Calculated properties

RPBE predicts that Zn substituting for Rh at the Σ3 (111)[1-10] symmetric tilt grain boundary in CsCl-type RhAl (one solute atom per 0.61 nm²) (remark: not checked against measurements; the solute relaxes over 1 Å off that site) has an E_seg at the most stable segregation site, relative to a substitutional site in bulk RhAl (negative if bound) of -1.22 eV.
HISS + one-dimensional multiphonon theory with HSE06 coupling gives Bi on Si's site next to Te on Si's site in diamond cubic Si (Fd-3m) (net spin 0 μB at charge +1 and 1 μB at charge 0) (remark: it has rearranged away from the named sites; depends on the cell's size; from an extrapolated curve; near or past the s-wave limit, so it only shows fast capture; such values missed their lab check badly, and real capture can be far faster) an electron-capture cross section of the +1 charge state at 300 K, direct multiphonon process of 2.7e-13 cm².
one-shot HSE06 on r2SCAN+rVV10 orbitals and geometries predicts that a nonpolar o-phase (Pbcn) ZrO2 (010) film with 6 layers of metal ions and vacuum on both sides (clean slab, indexed to a 5.0 × 5.6 × 5.2 Å bulk cell) (remark: this method missed its lab check; the Pbcn crystal isn't quite a minimum; it may have no barrier to the lower form; only metastable; the k-mesh can miss a band edge) has an IE from the bulk valence band edge (two-face mean) of 5.91 eV.
r2SCAN+rVV10 predicts that the reaction Si-Si + HBr → Si-Br + H-Si of one molecule with one Si-Si bond in amorphous SiOₓ with x = 1.75 (modelled as Si40O70) (at one 2.32 Å bond picked as typical, with the attacked Si bonded to 3 O and 1 Si, and the leaving Si to 2 O and 2 Si at angles of 106°, 106° and 117° to the bond, with the molecule beside it, before it reacts) (remark: the glass is a bond-switching model) has a q_Bader(attacked Si) of 2.33 e, a q_Bader(leaving Si) of 1.98 e, a net Bader charge on the reacting molecule's Br of -0.14 e and a net atomic charge of the transferred H from Bader analysis of 0.19 e.
LAK on r2SCAN geometries gives a Ga atom (bonded to 4 O; to 5 O without the defect; 3.78 Å from the defect) at an O vacancy (charge +2; the missing O was bonded to 3 In and 1 Zn; nearest metals Zn at 2.4 Å, In at 2.4 Å, In at 2.5 Å, In at 2.7 Å and In at 2.9 Å) in amorphous In-Ga-Zn oxide (In:Ga:Zn = 1:3:6) (remark: such values missed their lab check; a learned potential made the glass; includes a lasting rearrangement of the glass) a NQCC C_Q for Ga-71 of 20.6 MHz.
r2SCAN gives an O atom (bonded to 3 Ga; 3.42 Å from the defect) at interstitial H (charge +1; as a hydroxyl; nearest metals Ga at 2.4 Å, Ga at 2.7 Å, Ga at 3.1 Å, Ga at 3.3 Å and Ga at 3.3 Å) in amorphous Ga2O3 (remark: not checked against measurements; a learned potential made the glass; without the cell's charged background, about 0.2 eV higher per unit of positive charge; with the core hole its sign may differ) an initial-state chemical shift of the O 1s binding energy from its mean in the defect-free film of 0.40 eV and an O 1s BE shift (initial state only, same atom, defective minus pristine) of 0.04 eV.
r2SCAN predicts that an O atom (bonded to 2 In, 1 Ga and 1 Zn at 1.93 to 2.21 Å) in amorphous In-Ga-Zn-O (In:Ga:Zn = 2:3:1) (quenched, defect-free, sample ID 3) (remark: such values missed their lab check; a learned potential made the glass) has a ¹⁷O QCC (C_Q) of 2.32 MHz and an electric field gradient asymmetry parameter of 0.69.
harmonic transition-state theory on rev-vdW-DF2 gives the reaction HfCpCl3* + H* → HfCl3* + CpH* on Hf/N-terminated HfN(100) (remark: this method missed its lab check on barriers; the saddle is only one stage's, and another may be higher; DFT didn't follow the whole path) a log10(kf/s⁻¹) at 200 °C, per site at unit coverages of -2.7, a log10(kf/s⁻¹) at 300 °C, per site at unit coverages of 0.0, a log10(kf/s⁻¹) at 400 °C, per site at unit coverages of 2.0 and a base-10 logarithm of the per-site reverse rate constant in s⁻¹ at 300 °C and unit coverages of 10.1.